Computed values

Mo(NH3)(CO)4 adsorbed on Mo/N-terminated β-Mo2N(001) by RPBE//rev-vdW-DF2 (remark: the same calculation in rev-vdW-DF2 missed its lab check) → formation energy w.r.t. Mo(s) + CH4(g) + H2O(g) + NH3(g) + H2(g) 6.10 eV
otherwise H-covered Ge(001)-2×1, reaction C2H4(g) → C2H4* (addition to dangling bonds; one C atom bonds to each site) at the two atoms of one dimer (bare Ge and bare Ge), 2.56 nm² cell by transition-state theory on RPBE//r²SCAN+rVV10 (remark: r2SCAN+rVV10 missed its lab check on barriers) → base-10 logarithm of the per-site rate (s⁻¹, per free site) of barrier crossing from the gas at 1 Torr and 300 °C -0.4, base-10 logarithm of the per-site rate (s⁻¹, per free site) of barrier crossing from the gas at 1 Torr and 400 °C 0.0, base-10 logarithm of the per-site rate (s⁻¹, per free site) of barrier crossing from the gas at 1 Torr and 500 °C 0.2
wurtzite GaN with In on 33.3% of the cation sites, (0001) film at 0% biaxial strain, one quasi-random Ga32In16N48 cell, uniform polarization reversal through the layered hexagonal structure by r²SCAN (remark: the same calculation in r2SCAN+rVV10 missed its lab check; real films switch at far lower fields) → homogeneous-switching coercive field from the path's steepest slope, forward 39.9 MV/cm, intrinsic coercive field from max. dE/dP along the path, backward switching 41.2 MV/cm
iron-doped Hf0.5Zr0.5O2, antipolar orthorhombic phase (Pbca), 12.5% of cation sites doped, 3.12% of oxygen sites vacant as compensation, stress-free, Hf14Zr14Fe4O62 SQS supercell, one configuration by r²SCAN (remark: not checked against measurements) → pseudocubic short-axis length 5.031 Å, median of the three pseudocubic lattice parameters 5.045 Å, longest pseudocubic lattice parameter 5.211 Å
chlorinated monoclinic HfO2(-111), with 9.2 Cl per nm², reaction Hf(Me2amd)3* + Cl* → Hf vacancy + HfCl(Me2amd)3(g) (Me2amd = N,N'-dimethylacetamidinate) at a top Hf atom (originally bonded to 4 O and 3 Cl), 1.31 nm² cell by RPBE//r²SCAN+rVV10 (remark: not checked against measurements; includes the strain of a crowded layer; may include a rearrangement of the surface) → energy required for desorption of the etch product -0.57 eV
amorphous InGaO_x (In/Ga = 1/2), O atom (neighbours Ga at 1.86 Å (which has 5 O), Ga at 1.89 Å (3 O), Ga at 1.99 Å (5 O); 3.02 Å from the defect) at an O vacancy (charge +1; the missing O was bonded to 3 Ga; nearest metals Ga at 1.9 Å, Ga at 2.0 Å, Ga at 2.5 Å, In at 3.2 Å and Ga at 3.3 Å) by HSE06 on r²SCAN geometries (remark: not checked against measurements; a learned potential made the glass; it may ionize in a larger cell; this form is never the stable one in HSE06) → ¹⁷O isotropic hfcc -70.3 MHz, principal ¹⁷O hyperfine coupling constant of smallest magnitude -58.9 MHz, intermediate-magnitude principal component of the oxygen-17 hyperfine interaction -59.5 MHz, largest-magnitude ¹⁷O A-tensor principal component -92.5 MHz
tantalum silicide TaSi2 (P6222, no. 180), jump of one matrix tantalum atom into an adjacent vacant tantalum site, d = 3.24 Å, Δ(x, y, z) = (0.5, 0, -0.33) in fractional coordinates by LAK + a wind-force scattering model (remark: the same calculation in r2SCAN missed its lab check; its sign is often wrong in transition metals) → electromigration wind-force coefficient K, Z*_wind × ρ, with j parallel to the jump vector (negative = force in the direction of electron flow) -381 μΩ-cm
clean AlAs(110), band of the antisymmetric C-H stretch of CH3 bonded to C (6 modes per cell) at the reacting site after the step AsH2C(CH3)3(g) → AsHC(CH3)3* + H* (at two bonded surface atoms (bare Al and bare As)), 1.4 nm² per periodic cell by GGA-PBEsol (remark: the product may have lower forms) → mean bond length ⟨r⟩ of the stretching bonds 1.106 Å
gaseous YCl3(CO)⁺, doublet, cation of: carbonyltrichloroyttrium by ωB97X-D3(BJ) → Hirshfeld charge on Y 0.91 e, lowest net atomic charge on Cl from Hirshfeld population analysis -0.19 e, highest Hirshfeld charge on any Cl atom 0.01 e, net Hirshfeld charge on coordinated CO 0.26 e, net Hirshfeld spin population at the Y site 0.01, minimum Cl atomic spin population (Hirshfeld) 0.00
Mo_4 on clean distorted-cubic TaN(100) by GGA-PBEsol (remark: a soft, vacancy-free slab, unlike the real crystal; the same calculation in r2SCAN+rVV10 missed its lab check; reactions weren't searched for, so a lower one may exist) → energy of a surface-bond-breaking form relative to the ground-state intact form -0.50 eV
gaseous MoMeF2⁻, quintet, anion of: difluoro(methyl)molybdenum by ωB97M-V//ωB97X-D3(BJ) → ΔE_elec(triplet − quintet) 0.23 eV
amorphous InGaZnO4 with a low mass density of 5.53 g cm⁻³, Ga atom (bonded to 4 O; 4.00 Å from the defect) at interstitial H (charge +1; as a hydroxyl; nearest metals Ga at 2.4 Å, In at 2.7 Å, Ga at 2.8 Å, Zn at 2.9 Å and Ga at 2.9 Å) by LAK on r²SCAN geometries (remark: such values missed their lab check; a learned potential made the glass) → ⁷¹Ga quadrupole coupling C_Q (eQV_zz/h) 12.9 MHz